[rev-vdW-DF2] dissociation of adsorbed MoO2Br2 into adsorbed MoOBr2 and O on H-precovered Mo(110) (5.3 H atoms per nm²), 1.12 nm² surface supercell (remark: this method missed its lab check on clean surfaces' barriers; the barrier may be too high, as the path starts above the reactants' lowest state): energy of the transition state relative to the gas-phase reactant = -4.71 eV, energy of the transition state less that on the clean surface, both relative to the gas = 0.37 eV
[r2SCAN+rVV10//rev-vdW-DF2] splitting of adsorbed O2 into 2 adsorbed oxygen atoms on the ruthenium (10-15) surface carrying 5.9 C2H5 species per square nanometer, 1.35 nm² surface supercell (remark: the same calculation in rev-vdW-DF2 missed its lab check on clean surfaces' barriers; the layer has a lower arrangement that the search missed; the layer rearranges into a higher form than its reference, and a lower one may exist; the search may have missed a lower arrangement of the layer; any barrier to entering the layer is left out): energy of the transition state relative to the gas-phase reactant = -1.98 eV
[optB88-vdW//rev-vdW-DF2] the reaction RhCl(CO)2* → Rh(CO)2* + Cl* on Rh(111) precovered with 7.9 CO per nm², 1.01 nm² cell (remark: the same calculation in rev-vdW-DF2 missed its lab check on clean surfaces' barriers; the barrier may be too high, as the path starts above the reactants' lowest state; the layer rearranges into a higher form than its reference, and a lower one may exist; any barrier to entering the layer is left out): energy of the transition state relative to the gas-phase reactant = -1.99 eV